Computed values

r2SCAN+rVV10 run on SrBiO3 [P21/c] finished: bulk modulus B = 125 GPa
DFT (r2SCAN) run on tetragonal Ti2Si [I4/mcm], (332) facet finished: E_vac − EF = 4.16 eV
DFT (r2SCAN) run on tetragonal Co2NdB2 [I4/mmm] finished: enthalpy of formation = -0.46 eV/atom
r2SCAN, against HSE06's band edges run on monoclinic ordered Sc0.25Ga0.75N [Cm], point defect Au(i) finished: trap depth of the deepest defect level, relative to the nearest band edge = 0.55 eV
DFT (r2SCAN) run on orthorhombic CoErC2 [Amm2], (102) facet, non-spin-polarized finished: surface energy σ = 1.85 J/m^2
DFT (r2SCAN) run on trigonal VNiTe2 [P-3m1] finished: G = 30 GPa, E-modulus = 77 GPa
DFT (r2SCAN) run on monoclinic CoPrC2 [Cc], (010) facet (remark: on (010), with the saddle 0.38 eV below the gas) finished: dissociative adsorption barrier of gas-phase NH3 (r2SCAN) = 0.00 eV
the study of a defect (r2SCAN+rVV10, along one configuration coordinate) run on monoclinic Cd2HgSe3 [Cc], point defect Au(Hg) finished: full width at half height of the defect luminescence band at 300 K = 0.24 eV, total Huang-Rhys (HR) factor of the defect centre = 14.0
r2SCAN+rVV10 run on rhombohedral AuSb3 [R-3m] finished: net magnetic moment μ = 0.00 μB/atom
r2SCAN+rVV10 run on monoclinic FeGe8As7Te20 [Cm], non-spin-polarized finished: calculated density = 6.41 g/cm^3, atomization energy per atom = 3.01 eV/atom, DOS(EF) = 0.289 per eV per atom
DFT (r2SCAN) run on monoclinic CuHf2Ge2 [C2/m], (31-1) facet finished: surface energy σ = 1.62 J/m^2
r2SCAN+rVV10 run on monoclinic CaGeSe2 [P21/c] finished: volume = 25.4 Å3/atom
r2SCANh run on triclinic Al15Mg24BiN32 [P1] finished: volume = 11.0 Å3/atom
r2SCAN, without spin-orbit coupling, over all directions run on rhombohedral ordered MgSe0.2S0.8 [R-3m] finished: average electron effective mass = 0.35 m_e
DFT (r2SCAN) run on tetragonal BeCdGe2N4 [I-4] finished: computed minimum direct band gap = 2.16 eV
DFT (r2SCAN) run on Sr16InRh7Ta8O48 [I4/m], (101) surface (remark: may be polar) finished: surface energy σ = 1.69 J/m^2